Compound, Symmetry, System, Method, Remark, Result
orthorhombic Rb2S3 (rubidium trisulfide), Cmc2_1, "light: sun, lifetime: 1, gap: HSE06, bands: semilocal, shift: 0.31", "a photovoltaic cell's simulation (drift-diffusion from r2SCAN+rVV10 and HSE06, with an input set by hand)", with an input set by hand, power conversion efficiency (PCE) under sunlight 2.87 %; Voc (solar illumination) 1.82 V; J_sc/P_in under sunlight 23 mA/W; fill factor under solar illumination 70 %
Sn2O3, R-3, -, DFT-HSE06, -, magnetic moment 0.00 μ_B/atom